Simulation summary

PBEsol ΔSCF on r²SCAN+rVV10 geometries gives a surface Ta atom (bonded to 2 H and 10 Ta; level with the adsorbate-free surface's top heavy atom; one of 2 alike) beside reacted AsH3 (split into As (on Ta) and 3 × H (on Ta)) on uncovered (110) face of tantalum (coverage 0.81 per nm²) (remark: its lab check passed, but had no case like this; other products may be lower) a BE(Ta 4f7/2) relative to the Fermi edge with single-line experimental calibration of 21.99 eV and a ΔBE(Ta 4f7/2) vs. the substrate peak of 0.43 eV.
r²SCAN+rVV10 predicts that CF<sub>3</sub> adsorbate on a bare m-ZrO<sub>2</sub>(-111) slab (coverage 0.75 per nm², intact) (remark: at best metastable, as a reacted form is lower in r2SCAN+rVV10) has a surface deformation energy of 2.63 eV, an E<sub>def</sub>(adsorbate) of 0.36 eV, an interaction term of the adsorption energy, with adsorbate and surface in their deformed geometries of -4.56 eV, a dispersion component of the adsorption energy from the nonlocal correlation functional of -0.26 eV, a ΔZPVE upon adsorption of 0.07 eV and a highest harmonic wavenumber of the adsorbate of 1366 1/cm.